| crystal | symmetry | theory | result |
|---|---|---|---|
| La-Y-Sc compound LaY3Sc | C2/c | r²SCAN | largest spin moment within a sphere 0.33 μB; best other order less best altermagnet -3.0 meV per magnetic atom |
| VSbSe4 | C2/m | r2SCAN+rVV10 | largest spin moment within a sphere 1.53 μB |